TaWN2 [P3m1], +1.5% (0001) biaxial strain by DFT-LDA → near-Fermi-level density of states (DOS, window half-width ≈ 0.2 eV) 0.703 states/eV per atom, mean Fermi speed 2.942 10⁵ m/s
PtSSe, two-dimensional (2D) nanosheet, +1% in-plane biaxial strain by GGA-PBE → conduction band minimum below the vacuum level 4.5 eV
HfTa2C2Si [P-3m1] by MACE-MPA-0 (machine-learned potential) → V/N 14 Å^3/atom
HfGeO4 [P-4m2] by RPBE (remark: doubtful) → mh* (harmonic average over directions) 1.654 m₀